Simulation summary

GeS2 (space group I-42d, tetragonal), Cl substituting for S, in the growth limit that most favours this defect by r²SCAN with HSE06 band edges -> formation energy with Fermi level at valence band top (charge +1) -0.75 eV, formation energy with Fermi level at valence band top (charge 0) 1.35 eV, formation energy with Fermi level at valence band top (charge -1) 3.54 eV
Sr2YTaO6 (space group P21/c), Ti on Ta's site by r²SCAN with HSE06 band edges (remark: further charges may be stable) -> zero phonon line (electron capture at charge 0) 4.23 eV, relaxation energy (electron capture at charge 0) 1.25 eV, mean phonon energy (electron capture at charge 0) 55 meV, lower bound on the Huang Rhys factor (electron capture at charge 0) 22.5, classical barrier to nonradiative capture (electron capture at charge 0) 1.77 eV, emission peak if radiative (electron capture at charge 0) 2.98 eV
cesium lithium scandium chloride Cs2LiScCl6 (space group R-3m, rhombohedral), Mg substituting for Sc, 3a (0, 0, 0) by r²SCAN+rVV10 with HSE06 band edges (remark: further charges may be stable) -> unpaired electrons (charge 0) 1, unpaired electrons (charge -1) 0.00
NbO2Cl (space group Pnma) by r²SCAN+rVV10 -> exfoliation energy 15.4 meV/Å², exfoliation energy 27 meV/atom, layer ionisation energy 8.53 eV, layer electron affinity 5.71 eV
MgGa2SiN4 (space group I-42m, tetragonal), P substituting for Si by HSE06 -> transition level above valence band (+1/0) 4.15 eV, transition level below conduction band (+1/0) 0.05 eV
stannite Cu2HgSnS4, F substituting for S by r²SCAN with HSE06 band edges (remark: further charges may be stable) -> transition level above valence band (+1/-1) 0.68 eV, transition level below conduction band (+1/-1) 0.01 eV
barium tungsten oxide Ba3W2O9 (space group R-3c, rhombohedral), W monovacancy by r²SCAN with HSE06 band edges (remark: further charges may be stable) -> transition level above valence band (-2/-3) 3.23 eV, transition level below conduction band (-2/-3) 1.78 eV, transition level above valence band (-3/-4) 3.50 eV, transition level below conduction band (-3/-4) 1.51 eV, transition level above valence band (-4/-6) 3.57 eV, transition level below conduction band (-4/-6) 1.44 eV
cubic K2SiF6 (space group Fm-3m), (110) surface, ending in 2 F over K2SiF2, from the bulk band edges by HSE06 -> ionization energy 10.3 eV
CdBeSe2 (space group Pna21), Se on Cd's site by r²SCAN with HSE06 band edges -> zero phonon line (hole capture at charge -1) 1.80 eV, relaxation energy (hole capture at charge -1) 0.83 eV, mean phonon energy (hole capture at charge -1) 20 meV, lower bound on the Huang Rhys factor (hole capture at charge -1) 41.0, classical barrier to nonradiative capture (hole capture at charge -1) 0.29 eV, emission peak if radiative (hole capture at charge -1) 0.97 eV
NiCu3 (space group Pmmm), (001) surface, ending in Cu over Ni and, on the other side, ending in Cu over Cu and Ni by r²SCAN -> mean surface energy 1.93 J/m², mean tensile surface stress averaged over directions 1.5 N/m
wurtzite CdTe(21-30), outermost layer CdTe, subsurface CdTe by r²SCAN+rVV10 -> outer atoms move out from slab middle (Cd) -0.71 Å, outer atoms move out from slab middle (Te) 0.17 Å
scandium rhodium carbide Sc3RhC4 (space group C2/m, monoclinic), (001) slab, outermost layer Rh, subsurface Sc by r²SCAN -> work function 3.7 eV
Ag2SnTe3 (space group Imm2), (101) surface, ending in 2 Ag over Sn and, on the other side, ending in 3 Te over Sn by r²SCAN+rVV10 -> mean surface energy 0.40 J/m², mean tensile surface stress averaged over directions 0.3 N/m
SnGeTe2 (space group R3m), neutral Te vacancy, site 3a at 0 0 0.6, Te-rich by r²SCAN+rVV10 -> unrelaxed formation energy 2.62 eV
Si, substitutional S dopant neighboring interstitial Ni by HSE06 (remark: S_Si–Ni_i(-1) has rearranged away from the named sites; S_Si–Ni_i(-2) has rearranged away from the named sites; at or just beyond a band edge in HSE06) -> transition level above valence band (-1/-2) 1.21 eV, transition level below conduction band (-1/-2) -0.07 eV
zinc selenide ZnSe, selenium–zinc divacancy by HSE06 -> transition level above valence band (+1/0) 0.08 eV, transition level below conduction band (+1/0) 2.34 eV, transition level above valence band (0/-2) 2.02 eV, transition level below conduction band (0/-2) 0.40 eV
La6ZnGe2S14 (space group P3, trigonal) by r²SCAN -> nearest neighbours (Ge–S) 2.18 Å, nearest neighbours (Zn–S) 2.54 Å, nearest neighbours (La–S) 2.85 Å
bismuth scandium sulfide BiScS3 (space group P2_1/m, monoclinic), antisite Bi on the Sc sublattice by r²SCAN+rVV10 with HSE06 band edges (remark: further charges may be stable) -> transition level above valence band (+1/0) 0.02 eV, transition level below conduction band (+1/0) 1.80 eV
hafnium sulfide HfS2 (space group R-3m, rhombohedral), S monovacancy, 6c (0, 0, 0.21) by r²SCAN+rVV10 with HSE06 band edges (remark: further charges may be stable) -> transition level above valence band (+2/+1) 1.46 eV, transition level below conduction band (+2/+1) 0.36 eV
silver indium aluminum oxide Ag2InAlO4 (space group P-3m1, trigonal), N substituting for O, Wyckoff 2d, x = 1/3, y = 2/3, z = 0.09 by r²SCAN with HSE06 band edges (remark: further charges may be stable) -> unpaired electrons (charge 0) 1, unpaired electrons (charge -1) 0.00
Ti5Si3C(0001) (space group P6_3/mcm, hexagonal), outermost layer a half-occupied layer of Ti2C, subsurface Ti3Si3 by r²SCAN -> outer atoms move out from slab middle (Ti) -0.05 Å, outer atoms move out from slab middle (C) -0.87 Å
La3InTe2 (space group Immm), (103) surface, ending in La3InTe2 over La3InTe2 by r²SCAN+rVV10 -> surface energy 0.7 J/m2
neodymium ruthenium oxide Nd3RuO7 (space group Amm2, orthorhombic), (100) slab, outermost layer 2 O, subsurface NdRu, from the bulk band edges by r²SCAN (remark: 4f levels left out) -> electron affinity 4.2 eV
tantalum ruthenium arsenide TaRuAs (space group F-43m, cubic), Ta monovacancy by HSE06 -> transition level above valence band (+1/0) 0.87 eV, transition level below conduction band (+1/0) 0.46 eV, transition level above valence band (0/-1) 0.88 eV, transition level below conduction band (0/-1) 0.45 eV, transition level above valence band (-1/-2) 0.89 eV, transition level below conduction band (-1/-2) 0.44 eV